DFT results

Formula & Symmetry & System & Method & Electron effective mass [m_e] \\
\hline
Ga4ScAlN6 & Cm & -1.2% uniaxial strain along [001] & GGA-PBE & 0.21 \\